First-principles data

formula; symmetry; method; shear elastic modulus [GPa]; E-modulus [GPa]
Cd2(C4H3O2N2)2(C2O4)·2H2O; P21/c; r²SCAN+rVV10; 13; 34
strontium calcium silicide SrCaSi; Pnma; r²SCAN+rVV10; 26; 63
LaFeGe2O7; P3221; r²SCAN+U; 35; 94
MgAl₂GeO₆; R3; DFT (r2SCAN); 137; 341